Calculated properties

ordered Ga0.5Al0.5Sb in P-4m2, Bi-for-Sb substitution, chemically ordered alloy | r2SCAN+rVV10 | Bader charge of the Bi atom (defect charge 0) -0.99 e